Q: What does BEEF-vdW give for rhombohedral V₆Mo (#148) ((0001) biaxial strain, ε = +3%)?
A: The computed electronic band gap is 0.00 eV.